Simulation summary

ωB97M-V without VV10//ωB97X-D3(BJ) gives gaseous SnMe(OH)3 (name: trihydroxo(methyl)tin) (remark: not checked against measurements) a mean static electronic polarizability of 9.29 Å³. ωB97M-V without VV10//ωB97X-D3(BJ) gives gaseous Ru(CO)4(PF3) (name: tetracarbonyl(trifluorophosphine)ruthenium) (remark: not checked against measurements) a mean static electronic polarizability of 17.8 Å³.